Simulation summary

With r²SCAN, we obtain for SrScIO6 (space group P312) a shear modulus G of 43 GPa and a Young's modulus of 113 GPa.

With r2SCAN+U, we obtain for GaCrO3 (space group C2/m, no. 12) a max. atomic moment of 2.45 μB, a magnetisation μ0M of 0.00 T and an energy gain of the FM state over the most stable alternative spin configuration of -1.6 meV per magnetic atom.

With PBEsol+DMFT at 600 K with U = 5.8 eV and a fixed double counting, we obtain for Ti4CrGa3 (space group I4/mcm, no. 140) (u: 5.8, double counting: fixed, bands: pbesol, kelvin: 600) a share of the density of states projected onto magnetic ions at the poorer gap edge in dynamical mean-field theory (0 if there is no gap or a wide band sets it) of 0.00 %.

With r2SCAN+DMFT at 600 K with a fixed double counting, paramagnetic, we obtain for Fe3Rh4In (space group P4/mmm, no. 123) a maximum instantaneous local moment along a single axis (DMFT) of 3.07 μB and a largest long-lived local moment along one axis in paramagnetic DMFT of 2.92 μB.

With r²SCAN, we obtain for a (10-10) slab of α-Ca2SiO4 (space group P-3m1, no. 164) (remark: perhaps lowered by a distortion) a surface energy per unit area of 1.16 J/m².

With diffusion Monte Carlo on cohesion (with LDA's fixed nodes), we obtain for Ba2AsN3 (space group Cmcm, no. 63) an E_coh (DMC) of 4.06 eV/atom.

Calculations on Sc4SnO (space group C2/c) with r²SCAN yield a volume per atom of 19.4 A^3/atom.

With r2SCAN+D4, we obtain for LiZn3Sb5 (space group P-43m, no. 215) a shear modulus G of 20 GPa and a Young's modulus of 53 GPa.